Simulation summary

orthorhombic ZnTiO3 [Pnma, no. 62] / MACE-MPA-0+D3(BJ) (machine-learned potential) / average volume per atom: 10.0 Å³ per atom
Cu2ScAlSe4 [I-42m] / SevenNet-0 (machine-learned potential) / average volume per atom: 23.7 Å³ per atom
Ba6IrO [P-31m] / vdW-DF3-opt2 / average volume per atom: 44.7 Å³ per atom
orthorhombic Hf3Ta5N8 [Amm2, no. 38] / PBEsol / average volume per atom: 10.8 Å³ per atom